First-principles data

We ran PET-OMat-S (machine-learned potential) on PdNi2Ga (P4/mmm) and found that its E_f is -0.31 eV/atom. When Zr2AuGa (I4/mmm) is calculated with DFT (LDA), the E_f is -0.61 eV/atom. We ran PET-MAD-S 1.6 (machine-learned potential) on Mg2HgZnSe4 (R3m) and found that its E_f is -0.99 eV/atom. When Pb3Bi2Te6 (R-3m) is calculated with rVV10, the E_f is -0.32 eV/atom.